Calculations on the reaction Ru(chd)(CO)3* → Ru(CO)3* + chd* on Ru(0001) precovered with 1.3 chd per nm² (1.59 nm² cell, chd: 1,3-cyclohexadiene) with RPBE//rev-vdW-DF2 (remark: the search may have missed a lower arrangement of the layer; the clean surface's value is doubtful) yield a ΔEa,app (covered − clean), with gas-phase reference states of -0.04 eV. With RPBE//rev-vdW-DF2, we obtain for the reaction Rh(cod)(Cp)* → Rh(cyclo[CH2CH2CHCHCH2CHCHCH])(Cp)* + H* on Rh(111) precovered with 10.2 H per nm² (1.57 nm² cell, cod: 1,5-cyclooctadiene) a ΔEa,app (covered − clean), with gas-phase reference states of 0.03 eV. Calculations on the reaction Mo(N(CH3)2)4* → Mo(CH3NCH2)(N(CH3)2)3* + H* on Mo(110) precovered with 11.4 Si per nm² (1.75 nm² cell) with rev-vdW-DF2 (remark: this method missed its lab check on clean surfaces' barriers; it binds differently on the clean surface) yield a ΔEa,app (covered − clean), with gas-phase reference states of 2.64 eV. Calculations on *NO → *N + *O on Ir(111), O precoverage 9.7 atoms/nm² (1.03 nm² cell) with optB88-vdW//rev-vdW-DF2 (remark: the same calculation in rev-vdW-DF2 missed its lab check on clean surfaces' barriers; the barrier may be too high, as the path starts above the reactants' lowest state; the layer rearranges into a higher form than its reference, and a lower one may exist; the search may have missed a lower arrangement of the layer) yield a ΔEa,app (covered − clean), with gas-phase reference states of 1.82 eV.